Calculated properties

[r²SCAN] germanium dangling bond back-bonded to three germanium atoms near the interface of HfO2 with Ge(001), 0.7 Å into the Ge from interface 2, the lower (001) face of Ge against HfO2, total charge 0, reaction: Ge-H + HF → Ge-F + H2 (remark: one path at one site in one model; an end point may not be fully relaxed; not checked against measurements): final-state energy minus the summed energies of the separate neutral passivated site and gas-phase HF molecule = -0.53 eV, ΔE(∞), reactants and products each at infinite separation = -0.56 eV